Formula & Symmetry & Case & Theory & Result \\
\hline
NbWSeS$_{3}$ & #6 & - & optB86b-vdW & exfoliation energy 28.2 meV/Å² \\
Hf-Hg compound Hf$_{2}$Hg & #139 & - & r²SCAN+rVV10 & volume 21.2 Å³/atom \\
InGaS3 & Cc & - & DFT-r2SCAN & energy of formation -0.79 eV/atom \\
lanthanum osmium rhodium boride LaOs$_{2}$RhB$_{2}$ & #65 & - & DFT-r2SCAN & density 12.95 g/cm³; energy above competing phases 76 meV/atom; cohesive energy 6.79 eV/atom; states at Fermi level 0.52 per eV per atom \\
Pt-Ni-Ga compound Pt$_{2}$NiGa & #123 & (111) surface, no spin & DFT-r2SCAN & work function 4.97 eV \\
NaSbClF5 & P1 & - & r²SCAN+rVV10, averaged at 300 K & mean hole mass 12.09 mₑ \\
Ru Σ7(21-30) grain boundary with B and Ta solutes & - & - & DFT-PBE & work of separation 5.14 J/m²; segregation energy -1.46 eV per solute; embrittling potency -0.239 eV per solute; segregation energy of the least bound solute -0.898 eV \\
Sr-Ag-Bi compound SrAgBi & #129 & - & r²SCAN+rVV10 & net moment 0.00 μB/atom \\